First-principles data

Crystal; Symmetry; System; Method; Remark; Result
copper; Fm-3m, No. 225; Mn_Cu-O_i pair, cell with 108 lattice sites, defect–defect distance 3.05 Å, 3 bridging host atoms, O 6-fold coordinated to Cu; PBEsol on rescaled r2SCAN geometries; not checked against measurements; E_bind (> 0 attractive, < 0 repulsive) -0.026 eV
Cl-for-Si substitution at the NiSi2(111)/3C-SiC(111) coincidence-lattice interface with Si/Si terminations; -; most stable site, solute coverage 1 atom per 1.13 nm², 9:13 coincidence cell, 13.9° rotation, SiC strained 2.9% and 2.9%; r2SCAN; an idealized interface, with no sites tried inside the SiC; "d_min(Cl-Si) at the Cl solute 2.11 Å; d_min(Cl-Ni) at the Cl solute 2.26 Å; d_min(Cl-C) at the Cl solute 2.84 Å; Bader charge on the Cl solute atom -0.80 e; on-site moment of the Cl solute by Hirshfeld population analysis 0.00 Bohr magnetons; Voronoi volume of the Cl solute 16.7 Å^3"
vacuum-separated Hf0.5Zr0.5O2 (100) slab containing 6 cation planes and constructed from the non-centrosymmetric orthorhombic structure (space group Pca2_1); -; polar axis ∥ c, Hf–Zr alternating planes, 1×2 cell, bare, 1 Ca on Hf and 1 V_O per 51 Å² cell, dopants at the outermost cation layer of the lower-vacuum-level face (as found before doping); one-shot HSE06 on r2SCAN+rVV10 orbitals and geometries; "the same calculation in r2SCAN+rVV10 missed its lab check; the doped film is only metastable with the dopants in the middle; includes a rearrangement of a face with the dopants in the middle"; energy change on moving Ca from the film's middle to the site, negative if favorable -1.240 eV per Ca
h-boron nitride; P63/mmc, No. 194; C_N–V_B center, at the measured lattice, charge -1, spin 1/2, about C1 symmetry, nucleus: N with 3 B at 1.42 to 1.63 Å, part of the defect, 2.82 Å from the atom with the most spin; HSE06; a lower, rearranged state exists; "smallest-magnitude principal value of the ¹⁴N hyperfine tensor -0.10 MHz; principal component of A(¹⁴N) with the second-largest magnitude -0.16 MHz; principal ¹⁴N hyperfine coupling constant of largest magnitude 0.72 MHz; core-polarization contribution to the ¹⁴N isotropic hyperfine coupling constant -0.13 MHz"
bare (0001)-oriented Ru; -; "band of the C-C stretch of CH3 bonded to C (mixed with the rock of CH3 bonded to C; the highest in wavenumber of 4 such; 2 modes per cell) at the reacting site after the step SiH3(NiPr2) → SiH3* + NiPr2*, simulation cell of 1.0 nm²"; PBEsol; "not checked against measurements; the product may have lower forms"; out-of-plane IR intensity per cell 2.2 km/mol
amorphous SiO2 with a surface F coverage of 4.1 nm⁻²; -; "etch step (*O)2SiF2 + ClF3(g) → (*O)SiF3 + *OClF2 (ClF3 breaking the Si-O back bond; once the site has reacted with 1 HF), cleavage of the 1.60 Å bond of the Si initially coordinated by F at 1.56 and 1.57 Å and O at 1.60 and 1.60 Å, cell area 1.45 nm²"; r2SCAN+rVV10; "one patch of a glass that a learned potential made; one site of one small amorphous model; the surface is metastable, as it has a lower form"; "ZPE correction to the activation energy from the adsorbed state 0.00 eV; ZPE correction to the transition-state energy relative to the separated reactants 0.02 eV; zero-point energy correction to the adsorption energy prior to reaction 0.02 eV; zero-point vibrational energy (ZPVE) contribution to the reaction energy from isolated reactants to product 0.02 eV"
cleavage of the Ta–O bond by HF in water for the TaO(OH)2-OTaO(OH)2 cluster model of Ta2O5; -; 1 further explicit water, [etchant] = 1 M, path with the metal binding the incoming group first; LC-ωPBE-D3(BJ)/SMD//B3LYP-D4; "this method missed its lab check; the change with temperature is unreliable; the metal has fewer neighbors than in many solids, so may react far more easily than its film; the metal may hold too few waters; ωB97M-V's barriers on metals are below measured ones; forms with a further bridge, which can be much lower, were left out"; decadic logarithm of the Eyring–Polanyi rate per bond in s⁻¹ at 80 °C with etchant at 1 mol dm⁻³ 4.1
bare AlN(10-10); -; reaction Ti(NMe2)4 → Ti(NMe2)3* + NMe2* (dissociative adsorption), 0.93 nm² cell; transition-state theory on HSE06-D3(BJ)//r2SCAN+rVV10; "r2SCAN+rVV10 missed its lab check on barriers; a lower path may exist; crowded by its periodic images"; "log10 of the rate constant in s⁻¹ from the adsorbed state at 100 °C -2.2; log10 of the rate constant in s⁻¹ from the adsorbed state at 200 °C 1.0; log10 of the rate constant in s⁻¹ from the adsorbed state at 300 °C 3.0; log10 of the rate constant in s⁻¹ from the adsorbed state at 400 °C 4.4"
Ta(110) (clean surface); -; ordered monolayer of the phosphonic acid C6H6F9O3P (R-PO(OH)2 → RPO3H* + ½ H2, R = 1H,1H,2H,2H-perfluorohexyl), Γ = 2.61 molecules nm⁻², 1/cell; BEEF-vdW on rev-vdW-DF2 geometries; not checked against measurements; "ΔE_rxn per molecule (vs uncoated surface + gas, negative if favourable) -3.12 eV; substrate work function before coating 5.01 eV"
amorphous In-Ga-Zn oxide (In:Ga:Zn = 2:1:3); -; "In atom (bonded to 4 O; 3.70 Å from the defect) at an O vacancy holding one H (charge -1; as H on metal; the missing O was bonded to 3 In; nearest metals In at 2.1 Å, In at 2.6 Å, In at 2.6 Å, Ga at 2.6 Å and Ga at 3.1 Å)"; HSE06 on r2SCAN geometries; "such values missed their lab check, which had only other elements; a learned potential made the glass; the structure isn't a minimum in HSE06; it may ionize in a larger cell; metals trap two of the electrons, and in HSE06 such forms are almost never as stable as charge +1"; indium-115 quadrupolar coupling C_Q 90 MHz
SiCl2N(C(CH3)(NCH3))(CH3)* + Cl* formation from SiCl3N(C(CH3)(NCH3))(CH3)* on (110)-oriented, Co/Si-terminated CoSi2; -; -; harmonic transition-state theory on rev-vdW-DF2; "this method missed its lab check on barriers; a lower, chelated state may have been missed; the saddle is mainly another motion than the bond's breaking"; "log10 k_fwd (s⁻¹) at 200 °C 7.4; log10 k_fwd (s⁻¹) at 300 °C 8.1; log10 k_fwd (s⁻¹) at 400 °C 8.6"
trimolybdenum silicide; Pm-3n, No. 223; Cr3Si-type phase, stretched in the [110] direction under uniaxial stress conditions; r2SCAN; -; "transverse strain perpendicular to the loading direction and to [001] at 1% tensile strain -0.4 %; transverse strain perpendicular to the loading direction and to [001] at 2.5% tensile strain -0.9 %; transverse strain perpendicular to the loading direction and to [001] at 5% tensile strain -1.8 %; transverse strain perpendicular to the loading direction and to [001] at 7.5% tensile strain -2.6 %; transverse strain perpendicular to the loading direction and to [001] at 10% tensile strain -3.4 %; transverse strain perpendicular to the loading direction and to [001] at 12.5% tensile strain -4.1 %"
amorphous Ga2O3; -; "O atom (bonded to 3 Ga; 3.21 Å from the defect) at an O vacancy (charge +2; the missing O was bonded to 3 Ga; nearest metals Ga at 1.4 Å, Ga at 2.0 Å, Ga at 2.3 Å, Ga at 2.7 Å and Ga at 3.3 Å)"; LAK on r2SCAN geometries; "such values missed their lab check; a learned potential made the glass"; ¹⁷O quadrupolar coupling constant C_Q 4.40 MHz
substitutional Ge at the Ni site 0.1 Å below the Ni/Si-terminated NiSi(010) surface; -; lattice parameters b < a < c, Ge moves off the lattice site on relaxation; BEEF-vdW on rescaled rev-vdW-DF2 geometries; the same calculation in rev-vdW-DF2 missed its lab check on pure metals; "substitution energy of Ge for Ni relative to solid Ge and ferromagnetic bulk Ni 0.58 eV; E_segr from a like site at 5.0 Å depth to this site (negative if exothermic) -2.52 eV"
erbium-doped ZrO2, antipolar orthorhombic phase (Pbca), 6.25% of cation sites doped, 1.56% of oxygen sites vacant as compensation; -; lattice-matched to the polar phase's (111) plane under -2% biaxial strain, own minimum-energy orientation, cation disorder from a single Zr30Er2O63 SQS; PBEsol; not checked against measurements; "shortest cell edge in the pseudocubic setting 5.003 Å; intermediate pseudo-cubic cell parameter 5.066 Å; length of the longest pseudocubic cell edge 5.219 Å"
clean NiAl(110) surface; -; ordered monolayer of the thiol C12H23F3S (R-SH → RS* + ½ H2, R = 12,12,12-trifluorododecyl), Γ = 2.89 molecules nm⁻², 1/cell; rev-vdW-DF2; not checked against measurements; "ΔE_rxn per molecule (vs uncoated surface + gas, negative if favourable) -2.20 eV; area-normalized reaction energy with respect to the uncoated substrate and the vapor (negative values favorable) -6.3 eV/nm²; substrate work function before coating 4.92 eV"
HfZrO4; Cmmm; P on O's site, on the 4g site with 1 Hf + 2 Zr neighbours at a mean 2.10 Å; DD-RSH-CAM; "an unsure finite-size correction; this method missed its lab check"; "charge-state transition level (5+/7+) referenced to the VBM 3.16 eV; charge-state transition level (5+/7+) under the CBM 3.36 eV"
amorphous indium-zinc oxide (1:2 In:Zn); -; "Zn atom (bonded to 4 O; 1.72 Å from the defect) at an O vacancy (charge +2; the missing O was bonded to 2 In and 2 Zn; nearest metals Zn at 1.7 Å, In at 2.2 Å, In at 2.3 Å, Zn at 2.9 Å and Zn at 3.2 Å)"; r2SCAN; "not checked against measurements; a learned potential made the glass; without the cell's charged background, about 0.2 eV higher per unit of positive charge; with the core hole its sign may differ"; "initial-state contribution to the Zn 1s binding energy shift from the average over Zn atoms in the defect-free film 0.24 eV; initial-state chemical shift of the Zn 1s XPS binding energy from the same atom's defect-free value -0.06 eV"
α-Al2O3; R-3c; La on Al's site next to Mg on Al's site, charge 0, spin 1/2, about C1 symmetry; r2SCAN on HSE06 geometries; -; "combined contribution of all aluminum atoms to the net spin magnetisation -0.01 electrons; combined contribution of all lanthanum atoms to the net spin magnetisation 0.04 electrons; combined contribution of all magnesium atoms to the net spin magnetisation 0.00 electrons; combined contribution of all oxygen atoms to the net spin magnetisation 0.97 electrons"
gaseous LaCl2(OSiMe3); -; name: dichloro(trimethylsiloxo)lanthanum; binary-encounter-Bethe (BEB) theory on G0W0 levels//ωB97X-D3(BJ); not checked against measurements; "Maxwellian electron-impact ionization rate coefficient at Te = 2 eV 6.3e-16 m³/s; Maxwellian electron-impact ionization rate coefficient at Te = 3 eV 5.6e-15 m³/s; Maxwellian electron-impact ionization rate coefficient at Te = 5 eV 3.8e-14 m³/s; Maxwellian electron-impact ionization rate coefficient at Te = 10 eV 2e-13 m³/s"
Ge(111) with a full Cl monolayer, one per outermost Ge, plus 14.4 adsorbed O per nm²; -; reaction O(g) → O(surface), cell area 1.25 nm²; HSE06//r2SCAN+rVV10; "r2SCAN+rVV10 missed its lab check on metals; a rebuilt layer, which a real surface needn't reach"; average reaction energy from zero to this coverage -4.96 eV
Si-N bond breaking by H2O (aqueous, Si3N4 cluster model Si(OH)3-NHSiH3); -; pure water, 6 explicit water molecules added, via the associative pathway; r2SCAN-D4/SMD//B3LYP-D4; this method missed its lab check; "ΔGRC relative to isolated reactants (T = 25 °C) 2.2 kJ/mol; activation free energy from the separated reactants to the first transition state (Si–O bond formation) at 25 °C 59.8 kJ/mol; ΔG(INT) vs. separated reactants (adduct, 25 °C) 56.1 kJ/mol; relative free energy of TS2 at 25 °C (Si-N cleavage, separated reactants taken as zero) 57.4 kJ/mol; product-complex free energy at 25 °C, referenced to the free reactants -30.2 kJ/mol"
FeSi-type ruthenium monosilicide; P213, No. 198; Ag_i center, chemical potentials referenced to the elemental phases; HSE06; "an unsure finite-size correction; a lower state may be missing; not checked against measurements"; "formation energy with the Fermi level at midgap 7.19 eV; favored charge state for the Fermi level at the gap center 0.00 e; defect formation energy at the valence band maximum (q = 0) 7.19 eV; defect formation energy at the valence band maximum (q = -1) 7.68 eV"
aqueous-phase F⁻-induced B–O cleavage of the borosilicate glass model B(OH)2–OSi(OH)3; -; microsolvated with 1 extra H2O, 1 mol·L⁻¹ etchant, associative (via adduct); r2SCAN-D4/SMD//B3LYP-D4; "this method missed its lab check; the change with temperature is unreliable; with so few waters the barrier may be far off"; decadic logarithm of the Eyring–Polanyi rate per bond in s⁻¹ at 80 °C with etchant at 1 mol dm⁻³ 1.7